When an O atom (bonded to C, and to Ta of the surface; O-C 1.28 Å, O-surface Ta 2.11 Å; one of 2 alike) of intact adsorbed W(CO)6 on bare, distorted (100) surface of cubic TaN (0.65 nm⁻² coverage) is calculated with PBEsol ΔSCF on r²SCAN+rVV10 geometries (remark: its lab check passed, but had no case like this; the thin slab distorts; the surface is metastable, as it has a lower form; a lower magnetic state wasn't used; the slab is probably too thin, so it may be 0.4 eV off), the O 1s binding energy (referenced to the Fermi level, calibrated to one measured line) is 531.80 eV. When a shorted capacitor of polar (Pca21) Hf0.5Zr0.5O2 (001) between Mo(110) electrodes (8 cation planes thick, ordered alloy, bcc Mo strained to fit the film, abrupt single-domain model, polarization counted from cubic fluorite, with Sc in place of all the outermost cations and 1/2 O removed for each outermost cation at its top interface, polarized away from the top interface, planes counted from the interface that the polarization points away from) is calculated with r²SCAN+rVV10 (remark: not checked against measurements), the average cation Bader charge in cation layer 7 is 2.66 e and the average cation Bader charge in cation layer 8 is 2.30 e. We ran LAK on r²SCAN geometries on an H atom (neighbours Ga at 1.65 Å (which has 3 O), Zn at 1.79 Å (3 O); nearest O at 2.83 and 2.83 Å) at an O vacancy holding one H (charge +1; as H on metal; the missing O was bonded to 1 Ga and 2 Zn; nearest metals Ga at 1.8 Å, Zn at 1.9 Å, Zn at 2.4 Å, Zn at 3.3 Å and Zn at 3.6 Å) in Ga-Zn-O in the amorphous phase (Ga:Zn at. ratio 1:5) (remark: such values missed their lab check, which had only other elements; a learned potential made the glass) and found that its ²H quadrupole coupling constant C_Q is 0.082 MHz and its quadrupolar asymmetry is 0.14. When GaN(0001), with NH2 on three in four of the top Ga atoms and NH3 on the rest, after replacing 2.9 NH2 per nm² by Cl (1.05 nm² cell) is calculated with r²SCAN+rVV10 (remark: the polar slab has an unscreened field), the total number of ruptured back bonds in the cell is 0. We ran LAK ΔSCF on r²SCAN geometries on an In atom (neighbours O at 2.04, 2.12, 2.15 and 2.30 Å; H at 1.81 Å; nearest metal Ga at 3.25 Å; 1.81 Å from the defect) at interstitial H (charge -1; as H on metal; nearest metals In at 1.8 Å, In at 1.9 Å, Ga at 2.6 Å, Ga at 3.0 Å and Ga at 3.1 Å) in In-Ga-O in the amorphous phase (In:Ga at. ratio 1:2) (remark: not checked against measurements; a learned potential made the glass; usually not the lowest form at this charge; includes a lasting rearrangement of the glass; without the cell's charged background, about 0.2 eV higher per unit of positive charge) and found that its indium 3d core-level binding energy minus its mean value in the film without defects is 0.09 eV. We ran HSE06 hybrid DFT on the fluorine-gallium pair (F_O–Ga_Mg) in MgO (charge +1, spin 1/2, about C4v symmetry, nucleus: Ga with 5 O at 1.94 to 2.15 Å, part of the defect and with the most spin) (remark: this charge is never the stable one; the isotropic part lacks core polarization) and found that its ⁶⁹Ga isotropic hyperfine coupling is 6267 MHz and its ⁶⁹Ga anisotropic hyperfine parameter b (A∥ = a + 2b) is 45.8 MHz. When Ir(cyclo[C(CHCH3)CHCHCHCH])(cod)* → Ir(cod)* + cyclo[C(CHCH3)CHCHCHCH]* on Ir(211) (cod: 1,5-cyclooctadiene) is calculated with harmonic transition-state theory on r²SCAN+rVV10//rev-vdW-DF2 (remark: the same calculation in rev-vdW-DF2 missed its lab check on barriers), the log₁₀(k_−1/s⁻¹), reverse step, per site with θ = 1 for each reacting adsorbate, T = 300 °C is -3.1. We ran r²SCAN+rVV10 on the WSi2(110)/wz-Al0.86B0.14N(0001)/WSi2(110) stack in short circuit (8 cation planes thick, ordered alloy with zigzag chains of the rarer cation, tetragonal WSi2 strained to fit the film, single domain) (remark: not checked against measurements; an interface reacted) and found that its out-of-plane polarization at the film center normalized to the bulk value is 99 %. When a near-interface carbon interstitial in Al2O3/4H-SiC(0001) (0.5 Å into the amorphous Al2O3 from interface 2, the C face, (000-1), of 4H-SiC against Al2O3, bonded to 1 C + 3 Si at charge +2, bonded to 2 Al + 1 C + 1 Si at charge -4, Fermi level at the VBM of 4H-SiC, against graphite) is calculated with r2SCAN meta-GGA (remark: one site in one model; includes a wider rearrangement of the stack; its depth differs with its charge; not checked against measurements), the formation energy of the +2 charge state is 0.85 eV and the formation energy of the +1 charge state is 1.55 eV. When the band of the antisymmetric C-H stretch of CH3 bonded to Al (2 modes per cell) at the reacting site after the step AlHMe2 → AlMe2* + H* on bare Mo(110) surface (cell area 1.1 nm²) is calculated with r²SCAN+rVV10 (remark: such values missed their lab check in r2SCAN+rVV10; the product may have lower forms), the min. harmonic freq. in the band is 3080 cm⁻¹ and the harmonic wave number of the uppermost mode in the band is 3094 cm⁻¹. When an intermediate of the gas-phase addition Mo((CH3)3CN)2Cl2 + BH3 → MoH(BH2NC(CH3)3)((CH3)3CN)Cl2 (singlet state, old and new bonds both present) is calculated with PBE0-D3(BJ)//ωB97X-D3(BJ) (remark: not checked against measurements), the relative enthalpy ΔH at 298 K (isolated reactants taken as zero) is -137.5 kJ/mol. We ran DFT (PBEsol) on diffusion of the interstitial F in bulk tetragonal MoSi2 (remark: the same calculation in r2SCAN missed its lab check) and found that its migration energy (E_m) is 0.24 eV. When N substituting for O, with H added, near the a-Al2O3/a-InGa3Zn2O8 interface (d_int = 0.2 Å (in a-InGa3Zn2O8, from interface #1)) is calculated with r2SCAN meta-GGA (remark: one site in one model; the passivant doesn't stay bonded at the defect; its depth differs with its charge; this method missed its lab check), the oxygen-hydrogen bond length, charge state +6 is 1.005 Å, the harmonic O-H bond-stretching frequency, q = +6 is 2902 cm⁻¹, the anharmonic O-H stretch wavenumber, charge state +6 is 2441 cm⁻¹, the harmonic ω(O-D) at charge state +6 is 2112 cm⁻¹ and the anharmonic O-D stretch wavenumber at charge state +6 is 1876 cm⁻¹. When the reaction Mg-O + NH3 → Mg-NH2 + H-O of one molecule with one Mg-O bond in CaMgSi2O6 glass (at one 2.1 Å bond picked for a low transition state, with the attacked Mg bonded to 5 O, and the leaving O to 1 Si, 2 Mg and 1 Ca at angles of 94°, 96° and 163° to the bond, with the molecule beside it, before it reacts) is calculated with r²SCAN+rVV10 (remark: a learned potential made the glass; other bonds change too), the QTAIM charge of the attacked Mg center is 1.68 e, the Bader charge q(O) of the leaving atom is -1.60 e, the q_Bader(N of the molecule) is -1.36 e and the Bader charge of the transferred hydrogen is 0.52 e. When the reaction Si-O + H2 → Si-H + H-O of one molecule with one Si-O bond in amorphous SiO2 of ordinary density, built by bond switching (at one 1.64 Å bond picked for a low product, with the attacked Si bonded to 4 O, and the leaving O to 2 Si at an angle of 143° to the bond, at the transition state) is calculated with r²SCAN+rVV10 (remark: the glass is a bond-switching model), the imaginary frequency (rest of the glass fixed) is 1078 cm⁻¹, the Si–O distance for the scissile bond (attacked to departing atom) is 1.93 Å, the Si–H attack distance (target atom to the attacking atom of the molecule) is 1.65 Å, the distance between the molecule's attacking and transferred hydrogen atoms is 1.06 Å and the distance of the transferred hydrogen atom from the leaving oxygen atom is 1.17 Å. We ran r²SCAN+rVV10 on the ligand transfer Cl* + Zn(CH3)2 → CH3* + ZnCl(CH3), which hands CH3 to a top Mg atom (originally bonded to 5 Cl) on MgCl2 (10-14) surface (1.56 nm² surface cell) and found that its length of the C–Mg bond formed in the reaction, in the product geometry is 2.24 Å.